Computed values

near-interface V_W in a-HfO2/1L WS2, 3.1 Å into the monolayer WS2 from interface 2, at a site bonded to 6 S
functional: HSE06+D3(BJ)
remark: one site in one model; shallow levels aren't counted; includes a wider rearrangement of the stack; the carrier is trapped on other atoms nearby
stable charge q (EF at the ML WS2 VBM): 3 e
stable defect charge at EC − EF = 0 in 1L WS2: -3 e